Calculated properties

Compound  Space group  Functional  Result
LaCuAs<sub>2</sub>  Fmm2  r²SCAN  mean Bader basin volume (La) 21.4 Å³; mean Bader basin volume (Cu) 13.3 Å³; mean Bader basin volume (As) 24.6 Å³
Sc<sub>3</sub>Cu<sub>2</sub>Al<sub>7</sub>  R-3m  r²SCAN  interband ε2 (0.5 eV) 40; interband ε2 (0.75 eV) 27; interband ε2 (1 eV) 27; interband ε2 (1.25 eV) 32; interband ε2 (1.5 eV) 34; interband ε2 (2 eV) 28